DFT results

* O₃ on Cp-precovered Ir(211) (1.6 Cp/nm²), surface cell area 1.82 nm²: rev-vdW-DF2 (remark: includes a transfer of charge that depends on the cell, and is probably overstated; an adsorbed state may be short-lived; only a state on top of the layer, and a chemisorbed one may have been missed; it may split as it lands) net Bader charge of the adsorbate -0.48 e, adsorption-induced work function change 0.69 eV, highest adsorbate normal-mode frequency (harmonic approximation) 1037 1/cm